## Ni3VTe4 [P-43m]
r2SCAN+SOC results
spin magnetisation: 0.15 T

## MoFe4 [I4/mmm]
r2SCAN+SOC results
spin magnetisation: 1.75 T